- CdPbSTe (R3m), Pb-site Al (Al_Pb), 1 of 7 replaced: WC (remark: doubtful: it includes the strain energy of another functional's geometry) ΔE_sub -0.20 eV